We ran r2SCAN with semicore states on an O atom (bonded to 2 In and 1 Zn at 1.94 to 2.10 Å) in amorphous In-Ga-Zn oxide (In:Ga:Zn = 5:1:3) (defect-free, quenched sample 3) (remark: such values missed their lab check; a learned potential made the glass) and found that its quadrupole coupling C_Q of ¹⁷O is 5.34 MHz.
We ran HSE06 on r2SCAN geometries on an O atom (bonded to 2 In and 1 Ga; 2.61 Å from the defect) at interstitial H (charge -1; as H on metal; nearest metals Zn at 1.8 Å, In at 1.9 Å, Zn at 2.5 Å, Ga at 2.8 Å and In at 3.1 Å) in low-density amorphous InGaZnO₄ (5.53 g/cm³) (remark: such values missed their lab check; a learned potential made the glass; usually not the lowest form at this charge) and found that its quadrupole coupling C_Q of ¹⁷O is 3.69 MHz.
We ran LAK on r2SCAN geometries on an O atom (bonded to 1 Ga and 2 Zn; 3.79 Å from the defect) at an O vacancy holding two H (charge 0; as two H on metals; the missing O was bonded to 4 Zn; nearest metals Zn at 1.7 Å, Zn at 1.8 Å, Zn at 2.8 Å, Zn at 2.9 Å and Zn at 3.7 Å) in a-Ga-Zn-O (cation ratio Ga:Zn = 1:5) (remark: such values missed their lab check; a learned potential made the glass) and found that its quadrupole coupling C_Q of ¹⁷O is 5.28 MHz.
We ran r2SCAN on an O atom (bonded to 2 In and 2 Zn at 1.88 to 2.26 Å) in amorphous In-Ga-Zn oxide (In:Ga:Zn = 3:1:1) (defect-free, quenched sample 3) (remark: such values missed their lab check; a learned potential made the glass) and found that its quadrupole coupling C_Q of ¹⁷O is 2.35 MHz and its field-gradient asymmetry η is 0.24.